Calculated properties

Formula & Space group & System & Functional & Remark & Result & experiment \\
\hline
rhombohedral lanthanum gallate & - & - & SCAN & - & computed E$_g$ 4.3 eV & LaGaO3 (orthorhombic perovskite, Pnma): band gap 4.4 eV \\
Hf$_2$Pt$_2$Se$_7$Te & P3m1, trigonal & - & rVV10 & without LO-TO splitting & ω$_{max}$(Γ) 211 cm⁻¹ & - \\
Na2LaBiTeS3 & Pm & - & r²SCAN0 & - & computed E$_g$ 3.3 eV & - \\
Ba$_3$Al$_2$WO$_9$ & P$\bar{3}$m1, trigonal & - & HISS+SOC & - & computed E$_g$ 4.4 eV & - \\
ZrSnO$_4$ & Cmmm, orthorhombic & - & mBJ & - & computed E$_g$ 3.7 eV & - \\
HfSn$_3$O$_8$ & P$\bar{4}$m2, tetragonal & -1.5% uniaxial strain along [001], other dimensions held & DD-r²SCANH & - & computed smallest direct gap 5.671 eV & - \\
Lu$_2$PdAl$_6$ & P$\bar{3}$m1, trigonal & - & r²SCAN & - & computed E$_g$ 0.0 eV & - \\
Sc$_6$O & P$\bar{3}$1m, trigonal & at 1.5 GPa & MACE-MPA-0 (machine-learned potential) & - & lowest optical phonon frequency at Γ (imaginary shown as negative) 146.3 cm⁻¹ & - \\
Cd$_3$PI$_3$ & Pm, monoclinic & - & GGA-PBEsol & - & E$_{form}$ -0.5 eV/atom & - \\
SnCd$_4$Se$_5$ & I$\bar{4}$, tetragonal & +2% biaxial strain in the (001) plane & GGA-PBEsol & - & mean atomic volume 30 Å^3/atom & - \\
1T-tin diselenide & P$\bar{3}$m1, trigonal & +3% biaxial strain in the (0001) plane & r²SCAN+D3(BJ) & - & lattice parameter a 3.941 angstrom; cell parameter along the c axis 6.036 angstrom; mass density 5.659 g/cm^3; ⟨d$_{NN}$⟩ 2.745 angstrom; shortest Se–neighbor distance in the first coordination shell 2.745 angstrom; longest center-to-vertex distance in the Se coordination polyhedron 2.745 angstrom & unstrained SnSe2 (CdI2 type (C6), P-3m1): a = 3.811 Å; unstrained SnSe2 (trigonal, P-3m1): density 6.01 g/cm³ \\
monoclinic Br2 Cs4 F1 H1 & P2/m & - & LDA & - & E$_{form}$ -1.7 eV/atom & - \\